Calculated properties

ωB97X-D3(BJ) predicts that gaseous Hf(OMe)4(OMe2)⁺ (doublet, rearranged, cation of: (dimethyl ether)tetramethoxohafnium) has a stockholder (Hirshfeld) charge on Hf of 0.85 e and a spin population (Hirshfeld) of the hafnium atom of 0.01. LAK ΔSCF on r2SCAN geometries predicts that amorphous-phase Ga2O3 (pristine) (remark: such values missed their lab check; a learned potential made the glass) has a ΔΔE_B(O 1s − Ga 2p), site mean, relative to crystalline β-Ga2O3, averaged over 8 quenched samples of -0.08 eV, a minimum over 8 quenched samples of the shift in mean BE(O 1s) − BE(Ga 2p) from crystalline β-Ga2O3 of -0.14 eV, a ΔΔE_B(O 1s − Ga 2p), atom-averaged, relative to crystalline β-Ga2O3, highest of 8 quenched samples of -0.04 eV and a 1 × standard deviation of the change in the average binding-energy difference, O 1s minus Ga 2p, over 8 melt-quenched models of 0.03 eV. rev-vdW-DF2//r2SCAN+rVV10 gives the reaction Zr* + 4 F* + 4 Si(CH3)3(OCH3)(g) → Zr vacancy + Zr(OCH3)4(g) + 4 SiF(CH3)3(g) at a top Zr atom (originally bonded to 6 F; already out on the surface, 6.4 Å from its lattice site) on fluorinated m-ZrO2(-111), F areal density 18.0 × 10¹⁴ cm⁻² (rebuilt surface geometry, in-plane cell area 1.33 nm²) (remark: r2SCAN+rVV10 missed its lab check on which materials etch; the surface has many rebuilt forms, and lower ones may exist; the surface is metastable, as it has a lower form) an overall reaction energy per atom removed of 1.81 eV. r2SCAN on r2SCAN+rVV10 geometries gives an m-Hf0.5Zr0.5O2 (-111) slab in vacuum (P21/c, 6 cation layers) (Hf and Zr in alternate planes, with 2 H2O taken up on each face, doped with 2 Y for Hf and 1 O vacancy per 44 Å² cell, dopants in the middle layers) (remark: not checked against measurements; sensitive to the arrangement of H; its sign can depend on which middle layer the dopants took) a Δ(ΔE_vac) on doping (higher minus lower vacuum-level face of the undoped film) of -0.22 eV. binary-encounter-Bethe (BEB) theory on G0W0 levels//ωB97X-D3(BJ) gives gaseous SnMe2Cl2 (name: dichlorodimethyltin) (remark: not checked against measurements) a peak position of the electron-impact ionization cross section of 66 eV. harmonic transition-state theory on rev-vdW-DF2 gives CH3OH* → CH2OH* + H* on Cp-precovered Ir(211) (1.6 Cp/nm²) (in-plane cell area 1.82 nm²) (remark: this method missed its lab check on clean surfaces' barriers) a 200 °C forward rate constant, log10(k/s⁻¹) of 8.9, a 300 °C forward rate constant, log10(k/s⁻¹) of 9.6, a 400 °C forward rate constant, log10(k/s⁻¹) of 10.1, a log10(k_rev/s⁻¹) at 300 °C, per site at unit coverages of 2.8 and a log10 of the unblocked reaction probability per gas-surface encounter at 300 °C (no blocking by the layer) of -0.5. PBEsol on rescaled r2SCAN geometries gives cleavage through a sheet of interstitial H in the (110) plane of Nb in Im-3m (H areal density 3.24 nm⁻², i.e. 1 per 4 in-plane primitive cells, uncharged cell, interlayer spacing 2.34 Å at the cut) (remark: not checked against measurements) a relaxed work of separation W_sep (both surfaces combined) of 4.38 J m-2. HSE06 on r2SCAN geometries gives an O atom (bonded to 1 In and 2 Ga; to 2 In and 2 Ga without the defect; 3.28 Å from the defect) at an O vacancy (charge 0; the missing O was bonded to 1 In, 1 Ga and 2 Zn; nearest metals Ga at 1.3 Å, Zn at 1.8 Å, Zn at 1.9 Å, In at 2.4 Å and In at 3.3 Å) in amorphous In-Ga-Zn oxide (In:Ga:Zn = 2:3:1) (remark: such values missed their lab check; a learned potential made the glass; the sign means little, as η is near 1) a NQCC C_Q for ¹⁷O of 3.66 MHz. ωB97M-V//ωB97X-D3(BJ) predicts that the complex between the products WCl3F2 and HCl of the gas-phase WCl4F + HF protolysis (total electron spin 1/2) (remark: not checked against measurements; strong spin-orbit coupling is left out) has a H_rel (298 K, separated reactants as zero) of -57.8 kJ/mol. harmonic transition-state theory on optB88-vdW//rev-vdW-DF2 gives the reaction Si3H8* → SiH3SiH2SiH2* + H* on Si-terminated TaSi2(10-12) precovered with 7.9 CH3O per nm² (1.53 nm² cell) (remark: the same calculation in rev-vdW-DF2 missed its lab check on clean surfaces' barriers; the surface itself rearranges; the layer rearranges into a lower form than its reference; an adsorbed state may be short-lived; it may split as it lands; the layer has a lower arrangement that the search missed; counts from the reactant's rearranged layer; the top may be too high, as its layer is in a higher form than the reactant's; the search may have missed a lower arrangement of the layer; may include a further rebuilding of the surface; getting through the layer probably has a higher barrier) a 200 °C forward rate constant, log10(k/s⁻¹) of -3.6, a 300 °C forward rate constant, log10(k/s⁻¹) of -1.1 and a 400 °C forward rate constant, log10(k/s⁻¹) of 0.6. binary-encounter-Bethe (BEB) theory on G0W0 levels//ωB97X-D3(BJ) gives gaseous Mn(SiH3)(CO)4 (name: tetracarbonyl(silyl)manganese) (remark: not checked against measurements) a total electron-impact ionization cross section at 10 eV of 0.318 Å², a total electron-impact ionization cross section at 12 eV of 0.986 Å², a total electron-impact ionization cross section at 15 eV of 2.52 Å², a total electron-impact ionization cross section at 20 eV of 6.25 Å², a total electron-impact ionization cross section at 30 eV of 12.6 Å² and a total electron-impact ionization cross section at 50 eV of 18.2 Å². rev-vdW-DF2 gives Mg5 cluster adsorbed on clean GaAs(110) (best structure from the search, no reaction with the substrate) (remark: the same calculation in r2SCAN+rVV10 missed its lab check; a larger cell may hold a lower, longer shape; a cluster changed between flat and heaped in this method; the flat form isn't level) a binding energy of one atom to the rest of the adsorbed cluster, relative to an isolated adatom (positive if bound) of 0.42 eV. HSE06-D3(BJ)//r2SCAN+rVV10 predicts that a neutral Ca atom on In's site in clean InN(0001) surface with indium adatoms in a (2×2) arrangement (A = 1.30 nm² per surface cell) (remark: r2SCAN+rVV10 missed its lab check; includes a rearrangement of the surface; its electronic state is in doubt; the polar slab has an unscreened field; the reference's carrier lies at the surface, so it depends on that one's depth) has an E_seg, L5 → adatom position (negative if favorable) of 1.27 eV, a segregation energy from the fifth atomic layer to a top-layer site that bears an adatom (negative if favourable) of -0.57 eV, a segregation energy from the fifth atomic plane to a 3-fold site in the topmost plane (negative means favourable) of -0.79 eV and a total-energy difference E3 − E5 for segregation from the fifth to the third atomic layer of 0.02 eV. HISS predicts that a Sc dopant on a Si site in sinoite (Si2N2O) (total magnetic moment 1 μB for q = 0 and 0 μB for q = -1) (remark: this method missed its lab check) has a (-1/0) defect level above the top of the valence band of 1.32 eV and a (-1/0) defect level below the bottom of the conduction band of 6.11 eV. HISS predicts that a Fe dopant on a Si site in 4H-SiC (Si(h) site, total magnetization 3 μ_B (q = +1) and 4 μ_B (q = 0)) (remark: the spin is unsure; such values missed their lab check) has a PL band width W(0 K) for electron capture by the +1 state of 0.38 eV. HSE06 on r2SCAN geometries predicts that an extra Sb atom in amorphous SiBCN with 8% H (charge +3, Fermi level at mid-gap, mean over cells' lowest sites) (remark: not checked against measurements; the glass is a bond-switching model; the guest binds to a flaw of the glass in some cells; the glass settled further in some cells) has a solution energy relative to an isolated Sb atom of 0.46 eV.